Simulation summary

crystal & space group & theory & result \\
\hline
ThZrF8 & No. 111 & r2SCAN meta-GGA & enthalpy of formation -4.22 eV/atom \\
ScVB4 & Immm & r2SCAN meta-GGA & volume per atom 8.8 Å3/atom \\